Simulation summary

formula & space group & system & functional & remark & result & lab value \\
\hline
Ti4MoC5 & R-3m & Zr substituting for Ti (site 1 of 2), 8.33% Zr & LDA & doubtful: the cell may not be fully relaxed & electronic DOS in a window of about ±0.4 eV centered on the Fermi energy 0.286 states/eV per atom & - \\
Ti$_{2}$RhSi$_{2}$ & No. 127 & - & PBEsol & - & electronic DOS in a window of about ±0.4 eV centered on the Fermi energy 0.570 states/eV per atom & - \\
YRhAl5 & P4/mmm & - & LDA & doubtful & electronic DOS in a window of about ±0.4 eV centered on the Fermi energy 0.252 states/eV per atom & - \\
YCu$_{4}$Ga$_{8}$ & No. 12 & neutral carbon interstitial, 26-atom supercell & r²SCAN & - & electronic DOS in a window of about ±0.4 eV centered on the Fermi energy 0.253 states/eV per atom & - \\
PtPd$_{9}$Au$_{2}$ & No. 123 & neutral vacant gold site, 24-atom supercell & r²SCAN & - & electronic DOS in a window of about ±0.4 eV centered on the Fermi energy 1.448 states/eV per atom & - \\
Sn$_{3}$CuO$_{4}$ & - & two-dimensional (2D) nanosheet & PBEsol & - & electronic DOS in a window of about ±0.4 eV centered on the Fermi energy 0.125 states/eV per atom & - \\
Ca$_{2}$MgPd$_{3}$Sb$_{4}$ & No. 115 & cadmium-on-calcium substitution, sublattice concentration 1/8 & HSE06 & - & electronic DOS in a window of about ±0.4 eV centered on the Fermi energy 0.291 states/eV per atom & - \\
PtPd$_{3}$Ga$_{4}$ & No. 146 & indium-on-palladium substitution, sublattice concentration 1/12 & HSE06 & - & electronic DOS in a window of about ±0.4 eV centered on the Fermi energy 0.150 states/eV per atom & - \\
Y$_{3}$MgZnGa & No. 8 & - & BLYP & - & electronic DOS in a window of about ±0.4 eV centered on the Fermi energy 0.797 states/eV per atom & - \\
A15 Ti$_{3}$Pt & - & yttrium-on-platinum substitution, Y doping level: 25% & SCAN & doubtful: the average over energy may be far from the value at the Fermi level itself, and can even change the other way & electronic DOS in a window of about ±0.4 eV centered on the Fermi energy 1.141 states/eV per atom & - \\
La$_{5}$Rh$_{2}$Au & No. 69 & neutral gold-on-lanthanum antisite (site 1 of 3), 32-atom supercell & HISS & - & electronic DOS in a window of about ±0.4 eV centered on the Fermi energy 0.745 states/eV per atom & - \\
NbPd9Ag2 & P4/mmm & Cd substituting for Ag, 1 in 4 & HSE06 & - & electronic DOS in a window of about ±0.4 eV centered on the Fermi energy 0.489 states/eV per atom & - \\
MgPd$_{2}$Ga & No. 194 & - & PBEsol & - & electronic DOS in a window of about ±0.4 eV centered on the Fermi energy 0.396 states/eV per atom & - \\
Nb2TiSiC4 & P3m1 & Bi substituting for Nb (site 2 of 2), 1 in 8 & r²SCAN & - & electronic DOS in a window of about ±0.4 eV centered on the Fermi energy 0.397 states/eV per atom & - \\
NbRhPtPd & I-4m2 & - & optB86b-vdW & - & electronic DOS in a window of about ±0.4 eV centered on the Fermi energy 0.713 states/eV per atom & - \\
Hf$_{3}$InN & No. 63 & neutral vacant hafnium site (14-fold site), 30-atom supercell & HSE06 & - & electronic DOS in a window of about ±0.4 eV centered on the Fermi energy 0.386 states/eV per atom & - \\
V4Rh4Co & I4/mmm & - & r²SCAN & - & electronic DOS in a window of about ±0.4 eV centered on the Fermi energy 1.001 states/eV per atom & - \\
Zr3NbTe8 & R-3m & Sb substituting for Nb, 1 in 4 & r2SCAN+D3(BJ) & - & electronic DOS in a window of about ±0.4 eV centered on the Fermi energy 0.396 states/eV per atom & - \\
LaScGa2 & P4/mmm & Li substituting for Ga, 25% Li & HISS & - & electronic DOS in a window of about ±0.4 eV centered on the Fermi energy 0.468 states/eV per atom & - \\
B2 MnPd & Pm-3m & - & r2SCAN+SOC & not the ground state & electronic DOS in a window of about ±0.4 eV centered on the Fermi energy 0.403 states/eV per atom; largest on-site spin moment 4.148 Bohr magnetons; maximum absolute local orbital moment 0.024 Bohr magnetons & MnPd (CuAuI type, P4/mmm): ordered moment 4.4 μB (for Mn, 298 K, neutron diffraction) \\
NbCo$_{5}$Al$_{4}$ & No. 123 & nickel-on-cobalt substitution (site 2 of 3), sublattice concentration 1/20 & HSE06 & - & electronic DOS in a window of about ±0.4 eV centered on the Fermi energy 0.197 states/eV per atom & - \\
La$_{2}$Cr$_{2}$CSi$_{2}$ & No. 139 & antimony-on-silicon substitution, Sb doping level: 10% & rMS-RPBEl & - & electronic DOS in a window of about ±0.4 eV centered on the Fermi energy 0.740 states/eV per atom & - \\
ZrNbMo & No. 74 & neutral niobium-on-zirconium antisite, 36-atom supercell & r²SCAN & - & electronic DOS in a window of about ±0.4 eV centered on the Fermi energy 0.996 states/eV per atom & - \\
D022 TaAl$_{3}$ & - & beryllium-on-aluminum substitution (site 1 of 2), sublattice concentration 1/27 & HSE06 & - & electronic DOS in a window of about ±0.4 eV centered on the Fermi energy 0.158 states/eV per atom & - \\
ScMoNi$_{6}$ & No. 25 & manganese-on-molybdenum substitution, sublattice concentration 1/4 & r²SCAN & - & electronic DOS in a window of about ±0.4 eV centered on the Fermi energy 0.841 states/eV per atom; spin polarisation near the Fermi level -6.56 %; total spin moment per cell 5.559 Bohr magnetons; largest on-site spin moment 3.737 Bohr magnetons & - \\
SrLaCu$_{2}$As$_{2}$ & No. 164 & tantalum-on-strontium substitution, sublattice concentration 1/4 & HISS & - & electronic DOS in a window of about ±0.4 eV centered on the Fermi energy 0.355 states/eV per atom & - \\
Ta2MoZn & P4/mmm & neutral Zn-on-Ta antisite, 32-atom cell & HSE06 & - & electronic DOS in a window of about ±0.4 eV centered on the Fermi energy 0.450 states/eV per atom & - \\
Nb$_{6}$AsPS$_{12}$ & No. 6 & - & WC & - & electronic DOS in a window of about ±0.4 eV centered on the Fermi energy 0.457 states/eV per atom & - \\
FePd7 & Fmmm & Pt substituting for Pd (next to 12 Pd), 1 in 28 & r2SCAN+rVV10 & - & electronic DOS in a window of about ±0.4 eV centered on the Fermi energy 0.881 states/eV per atom; spin polarisation near the Fermi level -31.67 %; total spin moment per cell 23.4 Bohr magnetons; largest on-site spin moment 3.606 Bohr magnetons & - \\
MgYPd & No. 189 & manganese-on-magnesium substitution, sublattice concentration 1/9 & HSE06 & - & electronic DOS in a window of about ±0.4 eV centered on the Fermi energy 0.633 states/eV per atom; spin polarisation near the Fermi level -1.28 %; total spin moment per cell 4.723 Bohr magnetons; largest on-site spin moment 4.567 Bohr magnetons & - \\
Ti$_{5}$Sn$_{3}$ & No. 193 & zirconium-on-titanium substitution (15-fold site), sublattice concentration 1/20 & vdW-DF3-opt1 & - & electronic DOS in a window of about ±0.4 eV centered on the Fermi energy 0.942 states/eV per atom & - \\
Pd$_{20}$AgAu$_{3}$ & No. 139 & - & r²SCAN & - & electronic DOS in a window of about ±0.4 eV centered on the Fermi energy 1.384 states/eV per atom; E$_{mix}$ (ref. Pd$_{5}$Au and Pd$_{5}$Ag, both P4/mmm) -3.339 meV atom⁻¹ & - \\